First-principles data

PtPd₂NiGe₄ (space group Pm), -2.25% biaxial strain in the (001) plane, other dimensions held by DFT (PBE) → density of states within about 0.2 eV of the Fermi energy 0.331 states/eV per atom, elastic strain energy 16.08 meV per atom, half-trace of the in-plane stress tensor (compression negative) -7.411 GPa
ZrNbN₂ (space group P4/mmm) by revPBE → density of states within about 0.2 eV of the Fermi energy 0.454 states/eV per atom, mean Fermi velocity ⟨vF⟩ 8.300 10⁵ m/s
BaAg2Pb (space group R-3m), -3% uniaxial strain along [0001], other dimensions held by DFT (PBE) → density of states within about 0.2 eV of the Fermi energy 0.308 states/eV per atom, mean Fermi velocity ⟨vF⟩ 6.959 10⁵ m/s, uniaxial stress σ (positive in tension) -1.186 GPa
Al₄NAs₃ (space group Pmm2) by DFT (PBEsol) → density of states within about 0.2 eV of the Fermi energy 0.046 states/eV per atom, G_VRH 45.13 GPa, Young's modulus E in the Hill approximation 115.0 GPa, Voigt-Reuss-Hill Poisson ratio ν_VRH 0.275, Vickers hardness (empirical model) 6.814 GPa, longitudinal acoustic velocity (polycrystalline average) 6.187 km s⁻¹
HfTiMoN₃ (space group P3m1) by RPBE → density of states within about 0.2 eV of the Fermi energy 0.534 states/eV per atom
Ti4MoN5 (space group R-3m), +1.5% uniaxial strain along [0001] by DFT (PBEsol) → density of states within about 0.2 eV of the Fermi energy 0.424 states/eV per atom, elastic strain energy 2.216 meV per atom, uniaxial stress σ (positive in tension) 5.575 GPa
ordered NiGe₀.₅Si₀.₅ (space group Pmc2₁), -0.5% biaxial strain in the (100) plane by RPBE → density of states within about 0.2 eV of the Fermi energy 0.298 states/eV per atom
RuWO₅ (space group I4mm), at 6 GPa by rSCAN → density of states within about 0.2 eV of the Fermi energy 0.367 states/eV per atom, spin polarization near the Fermi level -42.34 %, largest local spin magnetic moment μ_spin 0.880 μB
Sn₂Si₃C₄Ge (space group P3m1) by DFT (PBE) → density of states within about 0.2 eV of the Fermi energy 0.160 states/eV per atom
W3ZrN4 (space group P3m1) by DFT (PBEsol) → density of states within about 0.2 eV of the Fermi energy 0.602 states/eV per atom
AgIn (space group R3̄m) by PBE+D3 (remark: doubtful) → density of states within about 0.2 eV of the Fermi energy 0.348 states/eV per atom
hcp Co by DFT (r2SCAN) → density of states within about 0.2 eV of the Fermi energy 0.816 states/eV per atom, mean Fermi velocity ⟨vF⟩ 3.856 10⁵ m/s, spin polarization near the Fermi level -70.10 %, largest local spin magnetic moment μ_spin 1.820 μB; vs measured: ordered moment 1.72 μB (for Co, 0 K, neutron diffraction)